Calculations on the reaction MoO2Cl2 → MoO2Cl* + Cl* at a full inhibitor layer of (dimethylamino)trimethylsilane (bound by SiMe3(NMe2) → SiC5H14N* + ½ H2; 2.0 per nm²) on pristine W(110) (1.48 nm² cell, gas at 10 Pa) with transition-state theory on rev-vdW-DF2//r2SCAN+rVV10 (remark: not checked against measurements; with estimated vibrations) yield a log10 of the reverse rate constant in s⁻¹ (400 °C) of 11.5 and a log10 of the reaction probability per collision (400 °C) of 0.0.